When the reaction Hf-O + NH3 → Hf-NH2 + H-O of one molecule with one Hf-O bond in La2Hf2O7 in the amorphous state (d(Hf–O) = 2.02 Å, chosen as typical, attacked HfO_6 site, leaving O coordinated by 2 Hf and 1 La (104°, 138° to the bond), molecule beside the bond, unreacted) is calculated with r2SCAN+rVV10 (remark: a learned potential made the glass; other bonds change too), the q_Bader(attacked Hf) is 2.60 e, the net atomic charge of the leaving O from Bader analysis is -1.34 e, the QTAIM charge of the molecule's N atom is -1.33 e and the QTAIM charge of the transferred H atom is 0.48 e.